Simulation summary

formula & space group & method & volume per atom [Å^3/atom] \\
\hline
In$_2$AlAs$_3$ & No. 20 & r2SCAN meta-GGA & 26.4 \\
ordered Ba$_{0.75}$Sr$_{0.25}$ & No. 221 & HSE06 hybrid DFT & 66.1 \\